DFT results

## gas-phase electron-impact dissociative ionization SiCl3(OSiH3) + e⁻ → Cl⁺ + SiCl2(OSiH3) + 2e⁻
PBE0-D3(BJ)//ωB97X-D3(BJ) results
remark: not checked against measurements
thermochemical threshold Eth(0 K): 17.67 eV